Q: What does DFT (r2SCAN) give for Ca10VO4(PO4)5F2 (Pm)?
A: The electron mass (along b) is 46 m_e.

Task: estimate the DFT (r2SCAN) result for Pd₁₅AuSn₄ (P4/mmm, No. 123).
Answer: volume 16 Å³ per atom

Task: estimate the DFT (r2SCAN) result for Au₂Zn₃Sn₂ (P6₃/mmc, No. 194).
Answer: electrons per atom (filled shells, Sn 5p) 3.0 and band centre from the Fermi level (filled shells, Sn 5p) -3.72 eV

Task: estimate the DFT (r2SCAN) result for pyrochlore Lu₂Ti₂O₇.
Answer: mean Bader charge (Lu) 2.25 e, mean Bader charge (Ti) 2.39 e and mean Bader charge (O) -1.33 e

Task: estimate the DFT (r2SCAN) result for Mg4Ni5Sn6 (R3m).
Answer: states at the Fermi level per eV per atom of its element (Ni 3d) 0.46, states at the Fermi level per eV per atom of its element (Sn 5s) 0.049 and states at the Fermi level per eV per atom of its element (Sn 5p) 0.54

Task: estimate the DFT (r2SCAN) result for Ce₂N₂H (P3̄m1, No. 164).
Answer: magnetic moment 0.2 μB per atom

Task: estimate the hybrid DFT (HSE06) result for La₆FeSn₂S₁₄ (P3, No. 143).
Answer: theoretical least direct gap 2.83 eV and theoretical band gap with spin-orbit coupling 2.63 eV

Task: estimate the DFT (r2SCAN) result for Au4Ge (Cmmm).
Answer: states at the Fermi level per eV per atom of its element (Au 5d) 0.11, states at the Fermi level per eV per atom of its element (Ge 4s) 0.10 and states at the Fermi level per eV per atom of its element (Ge 4p) 0.49

Task: estimate the DFT (r2SCAN) result for Sc₂C (P6₃/mmc, No. 194).
Answer: mean Bader charge (Sc) 1.19 e and mean Bader charge (C) -2.34 e

Q: What does r²SCAN+rVV10 give for C26H34N4O6S2 (P-1)?
A: The nearest neighbours (C–S) is 1.74 Å.

Task: estimate the DFT (r2SCAN) result for Co₂MoGa (Fm3̄m, No. 225).
Answer: formation energy -0.1 eV per atom

Task: estimate the DFT (r2SCAN) result for MgZr4InN2 (P-6m2).
Answer: interband ε2 (0.5 eV) 52, interband ε2 (0.75 eV) 42, interband ε2 (1 eV) 32, interband ε2 (1.25 eV) 30, interband ε2 (1.5 eV) 22 and interband ε2 (2 eV) 18

Task: estimate the r²SCAN+U result for HgCoPuO₆ (P3̄1c, No. 163).
Answer: electron effective mass 6.00 electron masses

Q: What does DFT (r2SCAN) give for Sr₂H₃F (Pmc2₁, No. 26)?
A: The field gradient Vzz (F) is -1.43 ×10²¹ V/m² and the field gradient's asymmetry (F) is 0.26.

Q: What does DFT (r2SCAN) give for HfIrGa (Pnma, No. 62)?
A: The states at Fermi level with spin-orbit coupling is 0.47 per eV per atom.

Task: estimate the DFT (r2SCAN) result for Pa₃Be₂Si₄ (C2/m, No. 12).
Answer: interband ε2 (3 eV) 18 and interband ε2 (5 eV) 10